compound	case	method	lowest optical phonon at the zone centre (negative if imaginary) [cm⁻¹]
BN	2D sheet	DFT (PBE)	802.0